Compound	experiment	Functional	Remark	Result
CaF2(110) (Fm-3m)/SiC(110) (F-43m) junction	-	r²SCAN+rVV10 with HSE06 band edges	-	VBM of CaF2 relative to SiC -5.23 eV; CBM of CaF2 relative to SiC 2.04 eV
Ba2TiO4(001) (P21/c)/Ba2NF(10-14) (R-3m) junction	-	r²SCAN+rVV10 with HSE06 band edges	-	VBM of Ba2TiO4 relative to Ba2NF -2.87 eV; CBM of Ba2TiO4 relative to Ba2NF 1.05 eV
ZnSnP2(110) (I-42d)/ZnGeAs2(110) (I-42d) junction	-	r²SCAN+rVV10 with dielectric-dependent hybrid r²SCAN band edges	not checked against measurements	VBM of ZnSnP2 relative to ZnGeAs2 -0.42 eV; CBM of ZnSnP2 relative to ZnGeAs2 0.38 eV
F-43m GaAs(100) on I-42d ZnSnP2(100), fit 2	the interface of GaAs with ZnSnP2: valence band offset 0.13 eV (GaAs's edge is the higher), conduction band offset 0.03 eV (GaAs's edge is the higher, staggered gaps)	DFT-HSE06	not checked against measurements	VBM of GaAs relative to ZnSnP2 0.30 eV; CBM of GaAs relative to ZnSnP2 -0.08 eV